Simulation summary

Within GW (G0W0@r²SCAN), La2GaAlO6 (C2/m) is found to have a calculated least direct gap of 6.10 eV, a quasiparticle weight at valence top of 0.78, a quasiparticle weight at conduction bottom of 0.84, a calculated band gap with spin-orbit coupling of 5.96 eV and a calculated least direct gap with spin-orbit coupling of 6.08 eV.

O<sub>11</sub>Te<sub>4</sub>Yb<sub>2</sub> (C2/c) was studied in r²SCAN, where its calculated least direct gap equals 0.61 eV and its calculated band gap with spin-orbit coupling equals 0.61 eV.

Within r²SCAN, BaBeH<sub>4</sub> (P4<sub>2</sub>/nmc) is found to have a calculated least direct gap of 3.54 eV.

Within HSE06, Y2ZnPdO6 (P21/c) is found to have a calculated least direct gap of 3.12 eV and a calculated band gap with spin-orbit coupling of 3.10 eV.

Bi<sub>2</sub>CoO<sub>6</sub>Sn (P2<sub>1</sub>/c) was studied in HSE06, where its calculated least direct gap equals 3.83 eV and its calculated band gap with spin-orbit coupling equals 3.36 eV.

Measurements on PtSe2 (1T, P-3m1) find a band gap of 0.62 eV (film, bilayer, scanning tunneling spectroscopy). Within HSE06, PtSe<sub>2</sub> (R-3m) is found to have a calculated least direct gap of 1.10 eV, a calculated band gap with spin-orbit coupling of 0.44 eV and a calculated least direct gap with spin-orbit coupling of 1.10 eV.

Within HSE06, KNpSnBr6 (P-31c) is found to have a calculated least direct gap of 3.73 eV.

CuS<sub>3</sub>ScSn (P2<sub>1</sub>/m) was studied in r²SCAN, where its calculated least direct gap equals 1.43 eV and its calculated band gap with spin-orbit coupling equals 1.02 eV.

Within HSE06, CrS<sub>6</sub>Sc<sub>2</sub>Tl<sub>3</sub> (C2/m) is found to have a calculated least direct gap of 1.04 eV and a calculated band gap with spin-orbit coupling of 0.94 eV.

H<sub>6</sub>MgMnRb<sub>2</sub> (P-3m1) was studied in HSE06, where its calculated least direct gap equals 2.73 eV.

Within r²SCAN+rVV10, Cs2RbSr2Cl7 (I4/mmm) is found to have a calculated least direct gap of 5.57 eV.

K2MgSnPo4 (I-42m) was studied in HSE06, where its calculated least direct gap equals 1.28 eV, its calculated band gap with spin-orbit coupling equals 0.58 eV and its calculated least direct gap with spin-orbit coupling equals 1.00 eV.

Within HSE06, KMgO<sub>8</sub>S<sub>2</sub> (P-1) is found to have a calculated least direct gap of 0.87 eV.

Within HSE06, F<sub>4</sub>InSn (P-1) is found to have a calculated least direct gap of 3.19 eV, a calculated band gap with spin-orbit coupling of 2.82 eV and a calculated least direct gap with spin-orbit coupling of 3.17 eV.

Ba<sub>3</sub>F<sub>8</sub>Pb (I4/mmm) was studied in HSE06, where its calculated least direct gap equals 7.16 eV, its calculated band gap with spin-orbit coupling equals 6.30 eV and its calculated least direct gap with spin-orbit coupling equals 6.41 eV.

Pr<sub>2</sub>(C<sub>2</sub>O<sub>4</sub>)<sub>3</sub>·6H<sub>2</sub>O (P2<sub>1</sub>/c) was studied in HSE06 (remark: 4f levels left out), where its calculated least direct gap equals 5.26 eV.

Within HSE06, Cl<sub>4</sub>Cs<sub>2</sub>F<sub>2</sub>Tc (C2/m) is found to have a calculated least direct gap of 3.31 eV.

GdH<sub>8</sub>Mg<sub>2</sub>Mn (P-3m1) was studied in HSE06, where its calculated least direct gap equals 2.28 eV.

Within HSE06, NiO<sub>16</sub>P<sub>4</sub>Sn<sub>3</sub> (Pm) is found to have a calculated least direct gap of 2.19 eV and a calculated band gap with spin-orbit coupling of 2.04 eV.

CdMgSeTe (Cc) was studied in HSE06, where its calculated least direct gap equals 2.34 eV, its calculated band gap with spin-orbit coupling equals 2.16 eV and its calculated least direct gap with spin-orbit coupling equals 2.16 eV.

LuSbI6 (C2, no. 5) was studied in HSE06, where its calculated least direct gap equals 3.12 eV, its calculated band gap with spin-orbit coupling equals 2.72 eV and its calculated least direct gap with spin-orbit coupling equals 2.80 eV.

Cl<sub>3</sub>Re (R-3m) was studied in HSE06, where its calculated least direct gap equals 1.56 eV, its calculated band gap with spin-orbit coupling equals 1.47 eV and its calculated least direct gap with spin-orbit coupling equals 1.47 eV.

Within HSE06, BBaCuS<sub>3</sub> (C2/m) is found to have a calculated least direct gap of 2.12 eV and a calculated band gap with spin-orbit coupling of 2.09 eV.

sodium trimetaphosphate (NaO<sub>3</sub>P) was studied in HSE06, where its calculated least direct gap equals 7.15 eV and its calculated band gap with spin-orbit coupling equals 7.15 eV.